ωB97M-V//ωB97X-D3(BJ) run on gaseous Pd(PMe3), name: (trimethylphosphine)palladium finished: Pd 4d share of the orbital emptied by vertical ionization = 55 %, P 3p share of the orbital emptied by vertical ionization = 23 %, Pd 5s share of the orbital emptied by vertical ionization = 9 %, share of the orbital emptied by vertical ionization that lies outside the free atoms' occupied shells = 6 %, root-mean-square radius of the orbital emptied by vertical ionization = 1.6 Å
ωB97M-V//ωB97X-D3(BJ) run on gaseous Pd(hfac), name: (hexafluoroacetylacetonato)palladium (remark: spin-contaminated) finished: Pd 4d share of the orbital emptied by vertical ionization = 60 %, O 2p share of the orbital emptied by vertical ionization = 31 %, root-mean-square radius of the orbital emptied by vertical ionization = 1.6 Å